Computed values

formula & symmetry & case & method & remark & result \\
\hline
ZnMnSi2O6 & P21/c & temperature: 300 & Boltzmann equation in the hybrid HSE06 & without scattering by spins & HSE06 lattice thermal conductivity κ$_{lat}$ at 300 K, averaged over x, y and z 2.77 W/(m K); lowest directional lattice thermal conductivity at 300 K from the Boltzmann transport equation with HSE06 1.80 W/(m K); ratio of largest to smallest principal lattice thermal conductivity at 300 K from the phonon Boltzmann equation at the HSE06 level 2.59 \\
Cu2BeGeS4 & I-4 & gap: HSE06, wavelength: 589, thickness: 500 & r²SCAN with independent particles and HSE06's gap & - & polarization anisotropy of the absorption onset 0.18 eV; absorption coefficient at 589 nm 0.00 per μm; maximum theoretical power conversion efficiency (PCE) of a solar absorber layer 500 nm thick 10.5 %; high-frequency dielectric constant ε$_{∞}$ in the independent-particle approximation 6.82 \\
bcc V & - & - & r²SCAN+rVV10, with independent particles & - & film extinction coefficient at 365 nm 3.53; film refractive index at 365 nm 4.18 \\
trigonal Y$_{3}$Bi$_{2}$Se & #164 & - & DFT (r2SCAN) & - & mean atomic volume 29 Å3/atom \\
Rb2SnAs2 & Ibam & (010) surface & r²SCAN+rVV10 & - & surface formation energy 0.2 J m⁻² \\
hexagonal Sc$_{4}$Bi$_{3}$Se & #187 & spin-orbit: if heavy & the Boltzmann equation for a metal (on r²SCAN's electron-phonon coupling, with PBEsol's spin-orbit correction) & - & phonon contribution to the electrical resistivity at 300 K at the r2SCAN level, with any spin-orbit coupling (SOC) correction included 47.48 μΩ cm; phonon-limited resistivity at 300 K along the most conductive direction (r2SCAN, with any spin-orbit correction) 40.90 μΩ cm; r2SCAN electrical resistivity anisotropy ratio (max/min, including any SOC correction) 1.71; electron mean free path λ at 300 K (r2SCAN, with any SOC correction) 7.7 nm; electron transport relaxation time τ$_{tr}$ at 300 K (Drude model, r2SCAN, incl. any SOC correction) 18.8 fs; ρ(300 K) for 8 nm × 8 nm wire (r2SCAN, SOC-corrected where applicable) 63.6 μΩ cm \\
LiBa2AlSi2 & Ibam & - & r²SCAN+rVV10 & - & modulus of elasticity in shear 24 GPa; Young's modulus 60 GPa \\
tetragonal Cs$_{4}$BaI$_{5}$ & #87 & - & DFT (r2SCAN) & - & transport spin polarisation P$_{t}$ (negative for minority spin) 0.00 %; smallest principal plasma frequency 1.54 eV; largest principal value of the plasma frequency tensor 2.04 eV; resistivity × mean free path (ρλ) 59.3 10⁻¹⁶ Ω m²; ρ × λ (best axis) 43.7 10⁻¹⁶ Ω m²; (ρλ)_max (worst axis) 72.1 10⁻¹⁶ Ω m² \\
tetragonal ScZrBi & #139 & - & r²SCAN+rVV10 & - & modulus of elasticity in shear 36 GPa; Young's modulus 95 GPa \\
rhombohedral SrGe(BO$_{3}$)$_{2}$ & #148 & - & hybrid DFT (HSE06) & - & calculated VBM–CBM gap 6.5 eV \\
cubic Sr$_{3}$CdO$_{4}$ & #221 & start: r²SCAN & G0W0@r²SCAN & - & minimum direct G0W0 band gap (r2SCAN starting point) 2.58 eV; E$_{g}$,dir − E$_{g}$ (G0W0 on r2SCAN) 0.52 eV \\
tetragonal Lu$_{2}$WO$_{6}$ & #136 & - & Boltzmann equation in r²SCAN & - & wave-like tunneling fraction of the lattice thermal conductivity at 300 K calculated with r2SCAN 4.05 %; anisotropy factor κ$_{lat}$(max)/κ$_{lat}$(min) at T = 300 K from the BTE with the r2SCAN meta-GGA 1.10; lowest directional κ$_{L}$ at 300 K (r2SCAN, phonon BTE) 10.72 W/(m K); r2SCAN average phonon linewidth-to-frequency ratio at 300 K 2.0 %; BTE-calculated mean phonon thermal conductivity κ$_{ph}$ at 300 K using the r²SCAN functional 11.09 W/(m K) \\
orthorhombic Hf$_{4}$ZrN$_{6}$ (001) & #63 & - & DFT (r2SCAN) & - & work function φ 3.7 eV \\
tetragonal Mg$_{2}$HgCdTe$_{4}$ & #121 & - & r²SCAN+rVV10 & - & mean atomic volume 34 Å3/atom \\
tetragonal ordered AlSb$_{0.5}$As$_{0.5}$ & #122 & - & DFT (r2SCAN) & - & E$_{f}$ -0.4 eV/atom \\
orthorhombic Ca$_{3}$ZnAl (102) & #63 & - & r²SCAN+rVV10 & - & surface formation energy 0.7 J m⁻² \\
cubic ScPt$_{2}$In & #225 & - & DFT (r2SCAN) & - & E$_{f}$ -1.0 eV/atom \\
rhombohedral SnTe$_{2}$ & #166 & - & Meep, on r²SCAN & - & extinction ratio of the wire grid at 365 nm 40.0 dB; transmission of the wire grid at 365 nm 63 % \\
tetragonal LiMnTiO$_{4}$ & #95 & - & DFT (r2SCAN) & - & E$_{f}$ -2.7 eV/atom \\
tetragonal TlAlF$_{4}$ & #123 & - & r²SCAN+rVV10 & - & calculated VBM–CBM gap 4.7 eV \\
Ba3InRu2O9 & P63/mmc & - & DFT (r2SCAN) & - & magnetic moment per atom 0.0 μB/atom \\
orthorhombic TaNiGe (112) & #62 & no spin & DFT (r2SCAN) & - & work function φ 4.8 eV \\
LiBeBO3 & P21/c & - & PBE0 & - & high-frequency dielectric constant 2.67; lowest optical phonon frequency at Γ 146 cm⁻¹; maximum zone-center phonon frequency with LO-TO splitting 1513 cm⁻¹ \\
monoclinic CdZn$_{2}$Te$_{3}$ & #9 & - & r²SCAN+rVV10 & - & mean atomic volume 30 Å3/atom \\
rhombohedral Ti$_{5}$Mo$_{3}$ & #166 & - & DFT (r2SCAN) & - & density 6.76 g/cc; E$_{compound}$ − E$_{competing}$ phases 11 meV/atom; atomisation energy per atom 5.12 eV/atom; density of states at the Fermi level 1.23 per eV per atom \\
tetragonal Ag$_{2}$MgSiS$_{4}$ & #121 & - & DD-RSH-CAM with spin-orbit coupling & - & calculated VBM–CBM gap 3.3 eV \\
monoclinic SiBr$_{2}$Cl & #12 & - & AMSET without the carriers' screening of phonons (r²SCAN's bands fitted to HSE06's, with spin-orbit coupling) & - & polar optical phonon (POP) fraction of intrinsic electron scattering at 600 K 94 %; ratio of the maximum n-type power factor along the best axis to the worst-axis power factor at the same carrier concentration (AMSET, 600 K) 4.4; AMSET power factor at 600 K and optimal electron doping along the most favourable axis 2.4 μW/(cm K²); AMSET n-type conductivity at 600 K for n = 10¹⁹ cm⁻³ 6 S/cm; μ$_{e}$ (n = 10¹⁹ cm⁻³, 600 K, AMSET) 4 cm² V⁻¹ s⁻¹ \\
fresnoite (Ba$_{2}$TiSi$_{2}$O$_{8}$) & - & - & r²SCAN+U & - & high-frequency dielectric constant 3.15; lowest optical phonon frequency at Γ 45 cm⁻¹; maximum zone-center phonon frequency with LO-TO splitting 1093 cm⁻¹ \\
tetragonal MoB (114) & #141 & - & DFT (PBEsol) & - & surface formation energy 3.3 J m⁻² \\
Ce3InC & Pm-3m & - & r²SCAN+rVV10 & - & bulk modulus B$_{0}$ 62 GPa \\
monoclinic ordered Zr$_{0.2}$Ti$_{0.8}$C (31-2) & #12 & - & DFT (r2SCAN) & - & work function φ 4.4 eV \\
monoclinic W$_{3}$Al$_{2}$Si$_{4}$ & #5 & - & DFT (r2SCAN) & - & magnetic moment per atom 0.0 μB/atom \\